Computed values

* AlRuTi₆ in C2/m: DFT (r2SCAN) stiffness matrix element C44 68.1 GPa, stiffness matrix element C55 68.2 GPa, stiffness matrix element C66 55.9 GPa, stiffness matrix element C15 2.0 GPa, stiffness matrix element C25 -12.3 GPa, stiffness matrix element C35 8.3 GPa
* HfGaAl in Imma: DFT (r2SCAN) formation enthalpy -0.49 eV/atom